When the gas-phase dissociative electron attachment e⁻ + SiCpF3 → SiF3⁻ + Cp is calculated with B2GP-PLYP-D3(BJ)//ωB97X-D3(BJ) (remark: not checked against measurements), the thermodynamic threshold (T = 0 K) is 1.17 eV.

We ran PBE0-D3(BJ)//ωB97X-D3(BJ) on the gas-phase dissociative electron attachment e⁻ + AsH2(NHtBu) → AsH(NHtBu)⁻ + H (remark: not checked against measurements) and found that its thermodynamic threshold (T = 0 K) is 1.93 eV.

We ran B2GP-PLYP-D3(BJ)//ωB97X-D3(BJ) on the H-loss channel forming SiH3CH2SiH2⁻ in DEA to gaseous CH2(SiH3)2 (parent molecule: 1,3-disilapropane) (remark: not checked against measurements) and found that its thermodynamic threshold (T = 0 K) is 2.51 eV.

We ran r2SCAN-D4//ωB97X-D3(BJ) on the formation of the OsH⁺/H⁻ ion pair in electron collisions with free OsH2 molecules (remark: not checked against measurements) and found that its thermodynamic threshold (T = 0 K) is 10.50 eV.

We ran r2SCAN-D4//ωB97X-D3(BJ) on the gas-phase dissociative ionization e⁻ + Al(NEtMe)3 → Al(NEtMe)2⁺ + NEtMe + 2 e⁻ (remark: not checked against measurements) and found that its thermodynamic threshold (T = 0 K) is 9.31 eV.

We ran PBE0-D3(BJ)//ωB97X-D3(BJ) on dissociative electron ionisation of an isolated ReO2F3 molecule giving neutral ReOF3, O⁺ and 2 outgoing electrons (remark: not checked against measurements) and found that its thermodynamic threshold (T = 0 K) is 19.41 eV.

When dissociative electron ionisation of an isolated ReO3Cl molecule giving neutral ReO2Cl, O⁺ and 2 outgoing electrons is calculated with r2SCAN-D4//ωB97X-D3(BJ) (remark: not checked against measurements), the thermodynamic threshold (T = 0 K) is 20.09 eV.

When the gas-phase dissociative ionization e⁻ + MoOCl(NEtMe) → MoCl(NEtMe)⁺ (rearranged) + O + 2 e⁻ is calculated with B2GP-PLYP-D3(BJ)//ωB97X-D3(BJ) (remark: not checked against measurements; a ground state's spin is unsure), the thermodynamic threshold (T = 0 K) is 13.47 eV.

We ran PBE0-D3(BJ)//ωB97X-D3(BJ) on the gas-phase dissociative ionization e⁻ + GaMeCl → GaMe + Cl⁺ + 2 e⁻ (remark: not checked against measurements) and found that its thermodynamic threshold (T = 0 K) is 15.99 eV.

We ran PBE0-D3(BJ)//ωB97X-D3(BJ) on dissociative electron ionisation of an isolated ZrOI molecule giving neutral ZrI, O⁺ and 2 outgoing electrons (remark: not checked against measurements; a ground state's spin is unsure) and found that its thermodynamic threshold (T = 0 K) is 21.46 eV.

We ran CCSD(T)//ωB97X-D3(BJ) on the gas-phase dissociative ionization e⁻ + ZrCp → Zr + Cp⁺ + 2 e⁻ (remark: not checked against measurements; a ground state's spin is unsure; an atom's spin-orbit lowering may be too small) and found that its thermodynamic threshold (T = 0 K) is 12.42 eV.

We ran r2SCAN-D4//ωB97X-D3(BJ) on dissociative electron ionisation of an isolated TeO2Cl molecule giving neutral TeOCl, O⁺ and 2 outgoing electrons (remark: not checked against measurements) and found that its thermodynamic threshold (T = 0 K) is 16.23 eV.

When the H-loss channel forming HCOF⁻ in DEA to gaseous CH2FO (parent molecule: fluoromethoxy radical) is calculated with B2GP-PLYP-D3(BJ)//ωB97X-D3(BJ) (remark: not checked against measurements), the thermodynamic threshold (T = 0 K) is 0.95 eV.

When the gas-phase dissociative ionization e⁻ + nPrNH2 → C2H5 + CH2NH2⁺ + 2 e⁻ (parent molecule: propylamine) is calculated with B2GP-PLYP-D3(BJ)//ωB97X-D3(BJ) (remark: this method's mean absolute error is over its lab check's limit), the thermodynamic threshold (T = 0 K) is 9.56 eV.

When the dissociative attachment process e + TiF2Cl → F⁻ + TiFCl in the gas phase is calculated with PBE0-D3(BJ)//ωB97X-D3(BJ) (remark: not checked against measurements), the thermodynamic threshold (T = 0 K) is 2.90 eV.

We ran CCSD(T)//ωB97X-D3(BJ) on electron ionization of gaseous SiS with loss of a neutral sulfur atom to leave Si⁺ + 2e⁻ (remark: not checked against measurements) and found that its thermodynamic threshold (T = 0 K) is 14.32 eV.